clean TiN(100), F atom (bonded to Ti of the surface) of the adsorbed product of the step WF6 → WF5* + F*, adsorbate coverage of 0.86 per nm² by r²SCAN+rVV10 (remark: the program warned about the relaxation's electronic state; the product may have lower forms) => F–Ti bond length to the surface 1.79 Å, height along the surface normal, measured from the adsorbate-free slab's topmost heavy atom 2.0 Å